First-principles data

We ran HSE06-D3(BJ)//r²SCAN+rVV10 on the reaction MoO2Cl2 → MoO2Cl* + Cl* on amorphous HfO2 with a surface F density of 6.7 nm⁻² (1.19 nm² surface unit cell) (remark: not checked against measurements; one patch of a glass that a learned potential made; the slab has a lower form) and found that its reaction energy (from the separated reactants to the adsorbed products) is -1.71 eV.